First-principles data

TASK on r2SCAN geometries run on Zn2SnO4 (P4122) doped with Sb on 6.25% of the Sn sites (7.7×10²⁰ cm⁻³), periodic dopants in charge state q = 0, undoped lattice parameters from r2SCAN, w/o SOC (remark: the same calculation in HSE06 missed its lab check) finished: cc component of the optical mass tensor for undoped host bands rigidly filled to the same electron density = 0.421 m_e, rigid-band optical mass m*_opt perpendicular to c of the undoped crystal at matched electron density = 0.414 m_e